Calculated properties

According to vdW-DF3-opt2, HfSe$_{5}$ (Cmcm, #63) has a depth of a free layer's highest filled level below the vacuum's of 5.20 eV, a step in the vacuum level across a free layer of 0.00 eV, a calculated excess of a free layer's band gap over the crystal's of 0.00 eV, a net moment of a free layer of 0 μB per nm² and an exfoliation energy of 18.1 meV/Å².